Within HSE06 hybrid DFT, a Sn dopant on a Ta site in orthorhombic tantalum(V) nitride (Cmcm, #63) (on the 8f site with 6 N neighbours at a mean 2.09 Å) is found to have a shortest Sn–N bond length, q = +3 of 2.03 angstrom, a displacement of Sn from the lattice site in charge state +3 of 0.52 angstrom, a shortest Sn–N bond length, q = -1 of 2.03 angstrom and a displacement of Sn from the lattice site in charge state -1 of 0.07 angstrom.
Within DD-RSH-CAM, a Sn dopant on a B site in hexagonal boron nitride is found to have a shortest Sn–N bond length, q = +1 of 1.90 angstrom, a displacement of Sn from the lattice site in charge state +1 of 1.09 angstrom, a shortest Sn–N bond length, q = 0 of 1.96 angstrom, a displacement of Sn from the lattice site in charge state 0 of 0.94 angstrom, a shortest Sn–N bond length, q = -1 of 2.04 angstrom and a displacement of Sn from the lattice site in charge state -1 of 0.82 angstrom.